Calculated properties

triclinic Cu3PtO6 (#1) was studied in r2SCAN+U, where its plasma frequency equals 0.38 eV, its rms Fermi velocity equals 0.79 ×10⁵ m/s, its resistivity times mean free path equals 288 ×10⁻¹⁶ Ω m², its lowest plasma frequency equals 0.33 eV, its highest plasma frequency equals 0.41 eV and its resistivity times mean free path along best axis equals 259 ×10⁻¹⁶ Ω m².
Within r²SCAN, tetragonal Co2Rh9Ir (#123) is found to have a plasma frequency of 4.58 eV, a rms Fermi velocity of 3.43 ×10⁵ m/s, a resistivity times mean free path of 8.84 ×10⁻¹⁶ Ω m², a lowest plasma frequency of 3.18 eV, a highest plasma frequency of 5.15 eV and a resistivity times mean free path along best axis of 7.21 ×10⁻¹⁶ Ω m².